DFT results

Mn2Pt9In (P4/mmm)
functional: r2SCAN with spin–orbit coupling
orbital moments (spins along c, Mn): 0.024 μB
orbital moments (spins along a, Mn): 0.026 μB

Mo2CrGa (Ama2)
functional: r2SCAN with spin–orbit coupling
orbital moments (spins along c, Cr): -0.007 μB
orbital moments (spins along b, Cr): -0.004 μB

NiIr5 (Cmmm)
functional: r2SCAN with spin–orbit coupling
orbital moments (spins along b, Ni): 0.013 μB
orbital moments (spins along a, Ni): 0.006 μB

HfNb3Co8 (R3m)
functional: r2SCAN with spin–orbit coupling
orbital moments (spins along c, Hf): -0.019 μB
orbital moments (spins along a, Hf): -0.019 μB

MnNiZn (Imm2)
functional: r2SCAN with spin–orbit coupling
orbital moments (spins along a, Mn): 0.014 μB
orbital moments (spins along b, Mn): 0.014 μB

YCoGa (C2/m)
functional: r2SCAN with spin–orbit coupling
orbital moments (spins along b, Y): -0.002 μB
orbital moments (spins along [0.44 0 1], Y): 0.003 μB
orbital moments (spins along [0.44 0 1], Co): 0.064 μB

Co5Pd (Cmmm)
functional: r2SCAN with spin–orbit coupling
orbital moments (spins along b, Pd): 0.018 μB
orbital moments (spins along a, Pd): 0.025 μB

Eu2H3Br (P-3m1)
functional: r2SCAN with spin–orbit coupling
orbital moments (spins along c, Eu): -0.037 μB